First-principles data

[PBE0@PBE] BaSnZr2O6 (barium tin zirconium oxide) in No. 123, at 4 GPa: calculated min. direct gap = 5.019 eV
[LDA] CaCH2O3Cl in No. 12, +1% biaxial strain in the (001) plane: calculated min. direct gap = 3.643 eV
[HSE06] wurtzite InN in No. 186: calculated min. direct gap = 0.601 eV; vs experiment: band gap 0.7 eV (300 K, direct)
[GW (G0W0 from PBE)] ordered Sc0.25Ga0.5Al0.25N in No. 111: calculated min. direct gap = 4.011 eV
[PBE0] In3SbAs2 in No. 156 (remark: doubtful: differences from other cells or methods may come from unequal k-meshes, smearings or other settings): calculated min. direct gap = 0.640 eV
[B3LYP] ordered In0.5Sc0.5N in No. 156: calculated min. direct gap = 3.284 eV
[r²SCAN+rVV10] rock-salt NaBr in No. 225, +2.4% biaxial strain in the (001) plane, other dimensions held: calculated min. direct gap = 4.893 eV; vs experiment: unstrained NaBr (NaCl structure, Fm-3m): band gap 7.5 eV
[PBE] SnGeSi14 in P-42m, +1.6% biaxial strain in the (001) plane, other dimensions held: calculated min. direct gap = 0.344 eV
[HSE03] Al2NP in P-6m2: calculated min. direct gap = 0.450 eV
[r2SCAN] MnTe (manganese telluride) in No. 194, +2% biaxial strain in the (11-20) plane (remark: doubtful: the gap is so narrow that the bands may be crossed or inverted): calculated min. direct gap = 0.768 eV; vs experiment: unstrained MnTe (NiAs type, P63/mmc): smallest direct gap 1.3 eV (approximate)
[HSE06] MgTiO3 (magnesium titanium oxide) in No. 12, +3% biaxial strain in the (001) plane: calculated min. direct gap = 4.670 eV; vs experiment: unstrained MgTiO3 (R-3): band gap 3.7 eV (298 K)
[SCAN] Pb2TiHfO6 in Amm2, at 6 GPa: calculated min. direct gap = 2.667 eV
[GW (G0W0 from PBE)] CuPt-ordered In0.5Ga0.5P: calculated min. direct gap = 1.462 eV; vs experiment: band gap 1.8 eV (CuPt-ordered, 298 K, spontaneously ordered sample, approximate value)
[r2SCAN] ordered Cd0.2Mg0.8Se0.2Te0.8 in No. 166: calculated min. direct gap = 0.950 eV
[LDA] wurtzite BeS: calculated min. direct gap = 5.004 eV
[HSE06] PbHgTe2 (lead mercury telluride) in No. 156 (remark: doubtful: the step to a band edge, which was taken from another method's bands, may not hold here): calculated min. direct gap = 1.078 eV